| crystal | space group | method | hole mass (harmonic mean over directions) [m_e] |
|---|---|---|---|
| AgBaIrH6 | F-43m | revTPSS | 1.227 |
| SbAsS$_3$ | Pmn2$_1$, orthorhombic | mTASK | 0.726 |
| ScIn4N5 | I-4m2 | LDA | 0.555 |
| Li$_3$AlP$_2$ | Ibam, orthorhombic | r²SCAN | 0.473 |